First-principles data

According to r²SCAN+rVV10, an m-HfO2 (111) slab in vacuum (P21/c, 2 cation layers) (4 × (O → 2 F) per face per cell, cell area 49 Å²) (remark: not checked against measurements; it may have no barrier to the lower form; only metastable) has an average net cation charge from Bader analysis in cation layer 1 from the surface, mean of both surfaces of 2.73 e.
According to HSE06+rVV10 on r²SCAN+rVV10 geometries, single Cr adatom on freestanding single-layer h-BN with an N-centred tetravacancy (central N and its three neighbours removed) (remark: the same calculation in r2SCAN+rVV10 missed its lab check) has an E_ads at the most favorable site, referenced to the isolated atom, positive for binding of 7.49 eV and a lowest-energy-site energy with respect to an adatom on the pristine monolayer of -7.30 eV.
According to r²SCAN, the polar Pca2₁ phase of Hf0.5Zr0.5O2 with 12.5 cat.% Cr and compensating vacancies on 3.12% of O sites (fully relaxed Hf14Zr14Cr4O62 supercell, one special quasi-random structure) (remark: not checked against measurements) has an average ion-clamped dielectric constant ε∞ of 4.94.
At the r²SCAN level, Te-doped polar orthorhombic Hf0.5Zr0.5O2 (Pca2₁) with Te on 6.25% of cation sites (stress-free, single Hf15Zr15Te2O64 special quasirandom structure, collective polarization reversal through the nonpolar tetragonal intermediate) (remark: the same calculation in r2SCAN+rVV10 missed its lab check; real films switch at far lower fields) shows an intrinsic coercive field from the maximum slope of the switching path, forward of 21.3 MV/cm and a backward intrinsic coercive field (maximum-slope estimate from the switching path) of 16.2 MV/cm.
At the GGA-PBEsol level, F at the Σ13 (510)[001] symmetric tilt grain boundary in bcc Mo (Γ = 1/0.76 atoms/nm²) (remark: the same calculation in r2SCAN missed its lab check) shows an E_seg,min (from a bulk Mo substitutional site, negative if bound) of -2.81 eV.
At the r²SCAN level, La- and F-doped o-Hf0.5Zr0.5O2 (Pca2₁), La on 3.12% of cation sites and F on 1.56% of anion sites (fully relaxed Zr16Hf15LaO63F supercell, one special quasi-random structure) (remark: not checked against measurements) shows a bulk modulus (Voigt–Reuss–Hill average) of 206 GPa and a GH of 106 GPa.
According to HSE06 on r²SCAN geometries, an O atom (bonded to 3 In; 3.02 Å from the defect) at interstitial H (charge +1; as a hydroxyl; nearest metals Zn at 2.5 Å, In at 2.6 Å, Ga at 2.6 Å, In at 2.7 Å and In at 3.0 Å) in In-Ga-Zn oxide (amorphous, 4:1:1 metal atomic ratio) (remark: such values missed their lab check; a learned potential made the glass) has a ¹⁷O QCC (C_Q) of 3.42 MHz.
According to HSE, Ce on Si's site in zinc-blende GeSi (F-43m) (with the pure elements as reservoirs) (remark: not converged with the cell's size; a hybrid suits this metal reservoir poorly; not checked against measurements) has a defect formation energy at the valence band maximum (q = +1) of 0.80 eV.
According to r²SCAN + Boltzmann transport with a constant mean free path, PtScGe (#62) (r²SCAN geometry, b < a < c setting) (remark: not checked against measurements) has a three-axis average of the transverse orbital MR at a field-mean free path product of 100 T nm of 2.2 %, a three-axis average of the transverse orbital MR at a field-mean free path product of 1000 T nm of 44 %, a longitudinal orbital MR ratio [ρ(B) − ρ(0)]/ρ(0) at Bℓ = 100 T nm, three-axis mean of 1.3 % and a longitudinal orbital MR ratio [ρ(B) − ρ(0)]/ρ(0) at Bℓ = 1000 T nm, three-axis mean of 23 %.
According to RPBE//r²SCAN+rVV10, the reaction SiH4(g) + Cl* → H* + SiH3Cl(g) (exchange with a surface group; the two bonds swap partners) at a surface Si atom on Cl-covered Si0.75Ge0.25(001)-2×1, strained to the lattice of Si (−1.0%) (2.36 nm² cell) (remark: not checked against measurements; includes a rearrangement after desorption; one random arrangement of the alloy) has a product desorption energy of -1.02 eV.
According to DD-r²SCAN, the hydrogen-oxygen pair (H_i–O_i) in beta-Si3N4 (net spin moment: 1 μB for charge 0, 0 μB for charge -1, metastable defect configuration for charge 0) (remark: one charge is never the lowest (negative U); such values missed their lab check) has a vertical luminescence energy for conduction-band electron capture, initial defect charge 0 of 3.77 eV and a vertical hole photoionization energy of the defect in charge state 0 of 3.18 eV.
At the ωB97M-V//r²SCAN+rVV10 level, the reaction OH* + aniline → NHPh* + H2O on hydroxylated hexagonal La2O3(0001), with 10.0 OH per nm² (1.20 nm² cell) (remark: r2SCAN+rVV10 missed its lab check on barriers; includes a rearrangement of the surface; the slab has a lower form; the surface has many forms, and lower ones may exist) shows an activation energy from the adsorbed state of 0.52 eV.